[HSE06] rhombohedral AlCu2Ni(11-20) surface (R3m), slab thickness = 3.9 Å: electronic DOS in a window of about ±0.2 eV centered on the Fermi energy = 0.385 states/eV per atom
[PBEsol] tetragonal Pd2ZrSc3(101) surface (P4/mmm), slab thickness = 12.6 Å (remark: doubtful): electronic DOS in a window of about ±0.2 eV centered on the Fermi energy = 1.056 states/eV per atom
[vdW-DF3-opt1] trigonal Bi2NiAu (P-3m1): electronic DOS in a window of about ±0.2 eV centered on the Fermi energy = 0.468 states/eV per atom, mean magnitude of the group velocity on the Fermi surface = 6.176 10⁵ m/s
[HSE06] tetragonal AlNiTi2(100) surface (I4/mmm), slab thickness = 8.2 Å: electronic DOS in a window of about ±0.2 eV centered on the Fermi energy = 0.575 states/eV per atom